Simulation summary

Cmcm La3TaO7(100) on I4/mmm Sr2ZnN2(001); r²SCAN+rVV10 with HSE06 band edges; VBO (La3TaO7 − Sr2ZnN2): -2.25 eV; CBO (La3TaO7 − Sr2ZnN2): 1.05 eV
P42/nmc HfO2(100) on P21/c Ba3As14(010); r²SCAN+rVV10 with HSE06 band edges; VBO (HfO2 − Ba3As14): -4.00 eV; CBO (HfO2 − Ba3As14): 0.55 eV
SnO2(110) [P4_2/mnm]/AlO2H(100) [Pnma] heterostructure; r²SCAN+rVV10 with HSE06 band edges; VBO (SnO2 − AlO2H): 0.02 eV; CBO (SnO2 − AlO2H): -4.98 eV
BaSrTi2O6(110) [I4mm] [perovskite (100)]/ZnGeAs2(100) [I-42d] heterostructure; r²SCAN+rVV10 with HSE06 band edges; VBO (BaSrTi2O6 − ZnGeAs2): -2.88 eV; CBO (BaSrTi2O6 − ZnGeAs2): -0.59 eV